Calculated properties

1. tetragonal Ti$_2$N (P4$_2$/mnm), vacancy-mediated La diffusion, substitutional on the Ti site, paired with V_Ti: PBEsol on r2SCAN geometries (remark: not checked against measurements; activation energies built on it missed their lab check) migration energy along [001] 3.60 eV, upper-bound activation energy for migration in three dimensions 4.11 eV, energy of the highest solute–vacancy exchange transition state above the lowest-energy solute–vacancy pair 3.60 eV
2. thermal ALD of Pt on Pt(111) using Pt(CH$_3$)$_2$(COD) followed by H$_2$, doses: 10 Pa for 2 s then 100 Pa for 10 s, with 5 s purges, cod: 1,5-cyclooctadiene: a mean-field microkinetic model on r2SCAN+rVV10//rev-vdW-DF2 (worse than guessing on published processes) (remark: this model missed its lab check; the precursor already loosens a ligand as it lands; the model has no sink for the precursor's carbon, so any that stays limits growth; no growth of Pt; that may be false, as this functional puts deposition too far uphill) net Pt GPC at 100 °C 0.00 atoms/nm²
3. Si dangling bond (backed by three O) with added CH3 near the interface of SiO2 on Si0.75Ge0.25(110) strained to Si, d$_{int}$ = 4.3 Å (in a-SiO$_2$, from interface #2): r2SCAN meta-GGA (remark: one site in one model; shallow levels aren't counted; a lower structure may be missing) thermodynamically stable charge state for all Fermi levels in the Si$_{0.75}$Ge$_{0.25}$ gap 0.00 e
4. gaseous methanesulfonic acid (MeSO3H), O atom (bonded to S; one of 2 alike), isolated molecule: all-electron r2SCAN ΔSCF on r2SCAN+rVV10 geometries ΔBE(O 1s) vs. gas-phase H$_2$O (reference O bonded to 2 H) -1.56 eV
5. amorphous indium-zinc oxide (1:5 In:Zn), O atom (bonded to 1 In and 3 Zn; 2.77 Å from the defect) at interstitial H (charge -1; as H on metal; nearest metals Zn at 1.6 Å, Zn at 1.7 Å, Zn at 2.4 Å, Zn at 2.5 Å and In at 3.1 Å): r2SCAN meta-GGA (remark: not checked against measurements; a learned potential made the glass; usually not the lowest form at this charge; without the cell's charged background, about 0.2 eV higher per unit of positive charge; with the core hole its sign may differ) O 1s binding energy shift in the initial-state approximation, relative to the O mean in the pristine film -0.32 eV, initial-state O 1s core-level binding energy shift relative to the same atom in the defect-free structure 0.10 eV
6. a perfect crystal of fcc Cu, pulled normal to (114) at 0 K with the lateral lattice held and no shear, in its smallest cell, which allows no slip, tension positive: r2SCAN meta-GGA axial stress at an applied strain of 31.5% 23.9 GPa, axial stress at an applied strain of 33% 23.9 GPa, axial stress at an applied strain of 36% 23.8 GPa, axial stress at an applied strain of 39% 23.6 GPa
7. amorphous Ga2O3, O atom (bonded to 4 Ga; 3.04 Å from the defect) at interstitial H (charge +1; as a hydroxyl; nearest metals Ga at 2.4 Å, Ga at 2.5 Å, Ga at 2.5 Å, Ga at 2.6 Å and Ga at 3.0 Å): r2SCAN meta-GGA (remark: not checked against measurements; a learned potential made the glass; without the cell's charged background, about 0.2 eV higher per unit of positive charge; with the core hole its sign may differ) O 1s binding energy shift in the initial-state approximation, relative to the O mean in the pristine film 0.10 eV, initial-state O 1s core-level binding energy shift relative to the same atom in the defect-free structure 0.26 eV
8. perovskite BaTiO$_3$ with 1 Bi and 1 Li both substituting for Ba per 8 formula units, minimum-energy configuration among those sampled, fully optimized, P4mm symmetry, a ≤ b ≤ c in pseudocubic notation: DFT (PBEsol) (remark: the same calculation in r2SCAN+rVV10 missed its lab check; the cell is polar, so this may be a frozen ferroelectric's response) ω$_{soft}$ (E ∥ a) 81 1/cm, soft-mode wavenumber along b 81 1/cm, soft TO mode frequency for E ∥ c 169 1/cm, Δε$_{soft}$/ε$_{ion}$ along a 0.31, Δε$_{soft}$/ε$_{ion}$ along b 0.31, soft-mode share of the c-axis lattice permittivity 0.32
9. amorphous gallium-zinc oxide (5:1 Ga:Zn), O atom (bonded to 3 Ga; 3.92 Å from the defect) at an O vacancy holding two H (charge 0; as two H on metals; the missing O was bonded to 3 Ga; nearest metals Ga at 1.9 Å, Ga at 2.1 Å, Ga at 2.6 Å, Ga at 3.0 Å and Ga at 3.4 Å): r2SCAN meta-GGA (remark: such values missed their lab check; a learned potential made the glass) ¹⁷O NMR quadrupolar coupling parameter C_Q 5.60 MHz, EFG tensor asymmetry 0.41
10. TiSi (Pnma), free-standing 2.93 nm thick (100) film, 36 atomic layers, both faces Ti-terminated and cut 0.86 Å above the next Si layer, 300 K, current along [010], by projection on atomic spheres: r2SCAN meta-GGA G$_{surf}$/G$_{total}$ (ballistic, surface states having over 75% of their weight within 5 Å of the surface) 2 %
11. amorphous indium-gallium oxide (1:2 In:Ga), In atom (bonded to 6 O; to 5 O without the defect; 3.14 Å from the defect) at an O vacancy (charge +2; the missing O was bonded to 2 In and 1 Ga; nearest metals In at 2.1 Å, Ga at 2.2 Å, In at 2.5 Å, In at 2.9 Å and In at 3.1 Å): r2SCAN meta-GGA (remark: not checked against measurements; a learned potential made the glass; includes a lasting rearrangement of the glass; without the cell's charged background, about 0.2 eV higher per unit of positive charge; with the core hole its sign may differ) In 1s binding energy shift in the initial-state approximation, relative to the In mean in the pristine film -0.33 eV, initial-state In 1s core-level binding energy shift relative to the same atom in the defect-free structure -0.24 eV
12. chlorinated α-Al$_2$O$_3$(0001) bearing 5.1 nm⁻² terminal Cl and 5.1 nm⁻² bridging OH, reaction O-H* + TiCl4 → O-TiCl3* + HCl (first ligand exchange), simulation cell of area 1.37 nm²: r2SCAN+rVV10 length of the newly formed Ti–O bond in the product 2.01 Å